Crystal  Space group  System  Functional  Result  expt.
Bi3LuO6  Ia-3  -  r2SCAN meta-GGA  net magnetic moment 0.00 μB per atom  -
DyS  Fm-3m  -  r2SCAN meta-GGA  volume 20.8 Å³ per atom  -
perovskite CaO3Sn  -  -  HSE06 hybrid DFT  calculated band gap 4.19 eV  optical gap = 4.44 eV (perovskite)
AlBe2PSe2  Cmc21  (100) surface plane  r2SCAN meta-GGA  ionization potential 6.03 eV  -